Simulation summary

In2Ga2As3N (Pm, monoclinic)
functional: revPBE
remark: doubtful: it includes the strain energy of another functional's geometry
excess enthalpy over a mechanical mixture of Pmc21 InGaN2 and Pmc21 InGaAs2: 114.5 meV atom⁻¹

Ti2CuAl (Pmmm, orthorhombic), (110) face, 4.7 Å thin film
functional: PBEsol
density of electronic states g(E) within roughly 0.2 eV on either side of the Fermi level: 1.384 states/eV per atom

Ti3WC2 (Ima2, orthorhombic), neutral point defect V(C) (next to 4 Ti and 2 W), 24-atom supercell, elemental reference states
functional: r2SCAN
E_f: 2.5 eV

BaTiNi2Sb2 (R3m, rhombohedral), (11-20) face, 4.3 Å thin film
functional: PBEsol
EA: 3.2 eV

BaSrZrO4 (Cmcm, orthorhombic)
functional: rigid-ion Morse (force field)
arithmetic mean of the Voigt and Reuss shear moduli: 57.36 GPa
modulus of elasticity (Hill average): 147.5 GPa
maximum phonon frequency at Γ (simulation cell): 948.9 cm⁻¹
Poisson's ratio from the Hill-averaged bulk and shear moduli: 0.286
longitudinal wave velocity of the polycrystalline aggregate: 5.907 km s⁻¹
polycrystalline transverse sound velocity: 3.236 km s⁻¹

CsRb3Ba4I12 (Pm, monoclinic)
functional: PET-MAD-S 1.6 (machine-learned potential)
V/N: 48 A^3/atom

WMo2Ge4Si2 (C2/m), (001) surface, 12.5 Å film
functional: PBEsol
density of electronic states g(E) within roughly 0.2 eV on either side of the Fermi level: 0.474 states/eV per atom

WZ InP, point defect Pb(In), 1-in-18 replacement
functional: rev-vdW-DF2
remark: doubtful
total magnetization of the cell: 0.246 μ_B
largest single-site spin moment (m_max): 0.026 μ_B

Al2In2P2AsSb (Pm)
functional: r2SCAN
E_form: -0.4 eV per atom

RuRhAl2 (P4/mmm, tetragonal)
functional: SevenNet-0 (machine-learned potential)
single-crystal elastic constant C44: 74.49 GPa
Poisson's ratio from the Hill-averaged bulk and shear moduli: 0.359

W2Mo2Se7Te (Pm, monoclinic)
functional: PBE+D3(BJ)
E_form: -0.6 eV per atom

Ag5Cl3Br2 (Immm, orthorhombic)
functional: GFN1-xTB (tight binding)
electron effective mass: 0.69 m₀